Calculated properties

CoNi4Zn2Si8 (space group R-3m) (spin-orbit: if heavy) was studied in isotropic Eliashberg theory in r2SCAN, where its superconducting temperature by isotropic Eliashberg theory in r2SCAN, with any correction for spin-orbit coupling equals 0.6 K.
CuAlTeS (space group Cc) was studied in r²SCAN, where its volume equals 22.5 Å³/atom.
Within r2SCAN+rVV10, SbTe4(10-2) (space group C2/m) (remark: perhaps lowered by a distortion) is found to have a surface energy of 0.25 J/m2.
Ba2ZrWO6 (space group Fm-3m) was studied in r2SCAN, from the optical spectrum, where its plasma energy of the free electrons equals 2.43 eV.
BeGa2O4(110) (space group Pnma) was studied in r²SCAN, where its surface energy equals 1.32 J/m2.
Within isotropic Eliashberg theory in r2SCAN, ScW2C3 (space group P-6m2) is found to have a superconducting temperature by isotropic Eliashberg theory in r2SCAN of 8.7 K.
Ba2TaO4 (space group P4/mmm) was studied in r²SCAN, where its net moment equals 0.00 μB/atom.
Within r²SCAN, Zr3O (space group P6322) is found to have a density of 6.71 g/cm³, an energy above competing phases of 7 meV/atom and a states at Fermi level of 0.68 per eV per atom.
AgAl3(211) (space group Pm-3m) was studied in r²SCAN, where its work function equals 4.26 eV.
Within r²SCAN, Mg2CuIn (space group P4/mmm) (spin-orbit: if heavy) is found to have a phonon-limited resistivity at 300 K along the best direction in r2SCAN, with any correction for spin-orbit coupling of 6.25 μΩ cm, a ratio of the highest to the lowest resistivity by direction in r2SCAN, with any correction for spin-orbit coupling of 1.53, a phonon-limited resistivity at 77 K by Ziman's formula in r2SCAN, with any correction for spin-orbit coupling of 1.37 μΩ cm, a rise of the phonon-limited resistivity with temperature at 300 K in r2SCAN, with any correction for spin-orbit coupling of 0.351 % per K, a Drude lifetime of the electrons at 300 K in r2SCAN, with any correction for spin-orbit coupling of 11.4 fs and a plasma energy in r2SCAN, with any correction for spin-orbit coupling of 7.80 eV.
Th2C3(651) (space group I-43d) was studied in r²SCAN (remark: perhaps lowered by a distortion), where its surface energy equals 1.46 J/m2.
LiMgAlF6 (space group P321) was studied in r²SCAN, where its theoretical least direct gap equals 8.97 eV.
Within r²SCAN, Li3CaHf8Zr4N16 (space group I4/mmm) is found to have a width of the clear window above the lowest plasmon of 0.20 eV, a width of the hyperbolic range of photon energy of 0.00 eV, a chroma C* of 13, a lightness L* of 39, a redness a* of -4 and a yellowness b* of -12.
Within r2SCAN+rVV10, the (10-13) surface of DyMg2S3 (space group P-3m1) is found to have a surface energy of 0.86 J/m2.
CuAu2TaTe4 (space group P-42c) was studied in r²SCAN, where its lattice thermal conductivity in its best direction at 300 K by the Boltzmann equation in r2SCAN equals 1.96 W/(m K).
YBi3Te6 (space group R-3m) was studied in HSE, where its theoretical least direct gap equals 1.33 eV.
Within MPB, on r2SCAN with the gap of HSE06, BeGa2SnO6 (space group Pnma) is found to have a shortest wavelength at which a waveguide's dispersion is anomalous of 569 nm.
Within r²SCAN, Tb4Ga2O9 (space group P2_1/c) (temperature: 300) is found to have a share of the heat-carrying phonons' scattering that is by four-phonon collisions at 300 K by the Boltzmann equation in r2SCAN of 21.0 % and a free path beyond which half of the heat is carried at 300 K by the Boltzmann equation in r2SCAN of 28.7 nm.
Within HSE06, with r2SCAN's spin-orbit correction, LaIn(BO3)2 (space group R-3) (wavelength: 193, thickness: 1200, diameter: 40, bias: 3, gap: HSE06, bands: semilocal) is found to have a theoretical band gap in the photodiode of 5.84 eV.
Within GGA-PBEsol, BaVO3 (space group P6_3/mmc) is found to have an energy of formation of -2.80 eV/atom.
Within r²SCAN, Lu2Sc2SiBiTe2(101) (space group C2/m) is found to have a work function of 3.60 eV.
Zr2CoCuSn2 (space group P-4m2) (temperature: 300) was studied in Boltzmann equation in r2SCAN, where its mean lattice thermal conductivity in r2SCAN at 300 K equals 12.8 W/(m K), its lattice thermal conductivity in its worst direction at 300 K by the Boltzmann equation in r2SCAN equals 11.12 W/(m K), its ratio of the best direction's lattice thermal conductivity to the worst's at 300 K by the Boltzmann equation in r2SCAN equals 1.23, its mean width of the phonons, as a share of their frequency, at 300 K by the Boltzmann equation in r2SCAN equals 0.62 % and its share of the lattice thermal conductivity that is tunnelling between modes at 300 K by the Boltzmann equation in r2SCAN equals 0.96 %.
Within r²SCAN, Pd4Si (space group Cmmm) is found to have an energy of formation of -0.47 eV/atom.
InGa12AlN14 (space group Pmc2_1) was studied in r²SCAN, where its bulk modulus equals 193 GPa.